HSE06 on r2SCAN geometries gives an O atom (bonded to 3 In and 1 Ga; 2.95 Å from the defect) at an O vacancy holding one H (charge -1; as H on metal; the missing O was bonded to 2 Ga and 2 Zn; nearest metals Zn at 1.3 Å, Zn at 1.6 Å, Ga at 2.3 Å, In at 2.8 Å and Ga at 3.2 Å) in InGaZnO₄ (amorphous, quench rate = 3 K/ps) (remark: such values missed their lab check; a learned potential made the glass; it may ionize in a larger cell; metals trap two of the electrons, and in HSE06 such forms are almost never as stable as charge +1) an oxygen-17 quadrupolar coupling C_Q of -2.62 MHz.